Computed values

A neutral vacant tin site (VSn) in Ca₃PtGa₃Sn₂ (P31m) (cell size N_atoms = 27) was studied in hybrid DFT (HSE06), where its density of states within about 0.4 eV of the Fermi level equals 0.280 states/eV per atom.
Within r2SCAN+rVV10, platinum on the palladium site (PtPd) (next to 2 Pd, 6 Ru and 4 Ta) in Ta₂Ru₃Pd₃ (Pmmm) (1 in every 12 substituted) is found to have a density of states within about 0.4 eV of the Fermi level of 0.649 states/eV per atom.
Chlorine on the oxygen site (ClO) in PtCoO₂ delafossite (1 in every 14 substituted) was studied in DFT (LDA), where its density of states within about 0.4 eV of the Fermi level equals 0.430 states/eV per atom.
TiZr₈ (P6/mmm) was studied in DFT-PBEsol, where its density of states within about 0.4 eV of the Fermi level equals 1.101 states/eV per atom.
A neutral vacant aluminum site (VAl) in MnFeAl₂ (Fm3̄m) (cell size N_atoms = 32) was studied in DFT (r2SCAN), where its density of states within about 0.4 eV of the Fermi level equals 0.522 states/eV per atom, its spin polarisation near the Fermi level equals -38.86 % and its largest spin moment on one atom equals 3.431 μB.
9R-BaRuO₃ was studied in SOGGA, where its density of states within about 0.4 eV of the Fermi level equals 0.605 states/eV per atom.
Within SG4, Hf₂Ti₃Al₂C₃ (R3̄m) is found to have a density of states within about 0.4 eV of the Fermi level of 0.338 states/eV per atom.
Selenium on the nitrogen site (SeN) (site 1 of 6) in HfZr₄TiN₆ (P3m1) (1 in every 18 substituted) was studied in DFT (r2SCAN), where its density of states within about 0.4 eV of the Fermi level equals 0.339 states/eV per atom.
Phosphorus on the nitrogen site (PN) (next to 6 Ti) in Ti₄NbCN₄ (R3̄m) (8.33% P substitution) was studied in hybrid DFT (HSE06), where its density of states within about 0.4 eV of the Fermi level equals 0.302 states/eV per atom.
Pt₆Ni₅Si (C2/m) was studied in SCAN+rVV10 (remark: doubtful), where its density of states within about 0.4 eV of the Fermi level equals 0.528 states/eV per atom.
Aluminum on the indium site (AlIn) in ZrIr₂In (I4/mmm) (1 in every 8 substituted) was studied in hybrid DFT (HSE06), where its density of states within about 0.4 eV of the Fermi level equals 0.184 states/eV per atom.
A neutral vacant tantalum site (VTa) (next to 8 Rh and 4 Ta) in Ta₃IrRh₂ (P4/mmm) (cell size N_atoms = 24) was studied in DFT-PBEsol, where its density of states within about 0.4 eV of the Fermi level equals 0.723 states/eV per atom.